Computed values

orthorhombic Cu3 O5 Sr2 [Cmmm]; r²SCAN; width of the clear window above the lowest plasmon: 0.00 eV; width of the hyperbolic range of photon energy: 1.76 eV; chroma C*: 6; lightness L*: 57; redness a*: 2; yellowness b*: 6
SrAg2Bi2 [P4/nmm]; PBE; lowest plasma frequency of any direction: 1.68 eV; highest plasma frequency of any direction: 4.56 eV; root-mean-square Fermi velocity: 7.53 10⁵ m/s; resistivity times mean free path: 27.0 10⁻¹⁶ Ω m²; resistivity times mean free path, along the best axis: 19.5 10⁻¹⁶ Ω m²; resistivity times mean free path, along the worst axis: 119.2 10⁻¹⁶ Ω m²